Simulation summary

ωB97M-V//ωB97X-D3(BJ) predicts that gaseous V(OiPr)3 (name: triisopropoxovanadium) has a ground-state spin multiplicity of 3. ωB97M-V//PBE0-D3(BJ) predicts that gaseous GaI has a ground-state spin multiplicity of 1. ωB97M-V//PBE0-D3(BJ) predicts that gaseous Sn(NMe2)3 has a ground-state spin multiplicity of 2. ωB97M-V//ωB97X-D3(BJ) gives gaseous MoI⁻ (anion of: molybdenum monoiodide) a ground-state spin multiplicity of 7. ωB97M-V//ωB97X-D3(BJ) predicts that gaseous AsH2⁺ (cation of: arsenic dihydride) has a ground-state spin multiplicity of 1. ωB97M-V//ωB97X-D3(BJ) gives gaseous RhH(chd)⁻ (anion of: (1,3-cyclohexadiene)hydridorhodium) a ground-state spin multiplicity of 2. ωB97M-V//ωB97X-D3(BJ) predicts that gaseous ZrCl(NMe2)2⁻ (anion of: chlorobis(dimethylamido)zirconium) has a ground-state spin multiplicity of 1. ωB97M-V//ωB97X-D3(BJ) gives gaseous MnO(OH) (name: hydroxooxomanganese) (remark: spin-contaminated) a ground-state spin multiplicity of 5. ωB97M-V//ωB97X-D3(BJ) gives gaseous VOF2⁺ (cation of: difluorooxovanadium) a ground-state spin multiplicity of 1. ωB97M-V//ωB97X-D3(BJ) predicts that gaseous WO (name: tungsten monoxide) (remark: a ground state's spin is unsure) has a ground-state spin multiplicity of 3. ωB97M-V//PBE0-D3(BJ) gives gaseous Ru(hfac)2(CO)2 (hfac: hexafluoroacetylacetonate) a ground-state spin multiplicity of 1. ωB97M-V//ωB97X-D3(BJ) gives gaseous InMe2(OH2)⁻ (in loosely held pieces, anion of: aquadimethylindium) a ground-state spin multiplicity of 1.